Computed values

CuNiYMg [No. 216]; HSE06; calculated energy band gap 0.0 eV
MoW2ZrS8 [No. 25]; rSCAN; calculated energy band gap 0.0 eV